Simulation summary

[r2SCAN+rVV10] Rb2ZnBr4 [P2_1/m, no. 11]: net magnetic moment = 0.00 μB/atom